Simulation summary

When the cleavage of the Si–O bond by HF in water for the Si(OH)₃-OSi(OH)₃ cluster model of SiO₂ (plus 3 explicit H2O, etchant conc. 1 M, proceeding associatively) is calculated with r2SCAN-D4/SMD//B3LYP-D4 (remark: this method missed its lab check), the relative free energy of the product complex (PC) at 25 °C, with the sum of the isolated reactants set to zero is -6.9 kJ/mol.
We ran r2SCAN-D4/SMD//B3LYP-D4 on the aqueous cleavage of the Si-O bond of Si(OSi(OH)3)2F-OSi(OH)3 (a cluster model of SiO2) by HF2⁻ (plus 3 explicit H2O, etchant conc. 1 M, proceeding associatively) (remark: this method missed its lab check) and found that its relative free energy of the product complex (PC) at 25 °C, with the sum of the isolated reactants set to zero is -9.9 kJ/mol.
When the aqueous cleavage of the Si-N bond of Si(NH2)2F-NHSiH3 (a cluster model of silicon nitride) by H2O2 (keeping its O-O bond) (plus 3 explicit H2O, etchant conc. 1 M, proceeding associatively) is calculated with LC-ωPBE-D3(BJ)/SMD//B3LYP-D4 (remark: this method missed its lab check), the relative free energy of the product complex (PC) at 25 °C, with the sum of the isolated reactants set to zero is -30.6 kJ/mol.
When the rupture of the silicon–oxygen bond of SiF₃–OB(OH)₂, a molecular model of borosilicate glass, through H₃O⁺-mediated acid hydrolysis in water (plus 3 explicit H2O, etchant conc. 1 M, proceeding associatively) is calculated with ωB97M-V/SMD//B3LYP-D4 (remark: this method missed its lab check; probably too high, as the hydronium must stay beside the bond), the relative free energy of the product complex (PC) at 25 °C, with the sum of the isolated reactants set to zero is 39.4 kJ/mol.
We ran PBE0-D3(BJ)/SMD//B3LYP-D4 on neutral Si–N hydrolysis of Si(OH)₃-NH₂ (Si3N4 cluster model) in water (model with 6 extra explicit waters, reacting associatively in pure water) (remark: this method missed its lab check) and found that its relative free energy of the product complex (PC) at 25 °C, with the sum of the isolated reactants set to zero is -44.0 kJ/mol.
We ran ωB97M-V/C-PCM//B3LYP-D4 on Ge–Ge bond rupture on OH⁻ attack in aqueous medium (germanium represented by the cluster GeH(GeH₃)(OH)–GeH₃) (plus 3 explicit H2O, etchant conc. 1 M, proceeding associatively) (remark: this method missed its lab check) and found that its relative free energy of the product complex (PC) at 25 °C, with the sum of the isolated reactants set to zero is 18.2 kJ/mol.
We ran ωB97M-V/C-PCM//B3LYP-D4 on the aqueous cleavage of the Ge-Ge bond of Ge(OGeH3)3-GeH3 (a cluster model of germanium under its native oxide) by OH⁻ (plus 3 explicit H2O, etchant conc. 1 M, proceeding associatively) (remark: this method missed its lab check) and found that its relative free energy of the product complex (PC) at 25 °C, with the sum of the isolated reactants set to zero is 1.0 kJ/mol.
When the cleavage of the Si–Si bond in the Si cluster model SiH₂(OH)-SiH₃ by aqueous HF₂⁻ (plus 3 explicit H2O, etchant conc. 1 M, proceeding associatively) is calculated with ωB97M-V/C-PCM//B3LYP-D4 (remark: this method missed its lab check), the relative free energy of the product complex (PC) at 25 °C, with the sum of the isolated reactants set to zero is -111.5 kJ/mol.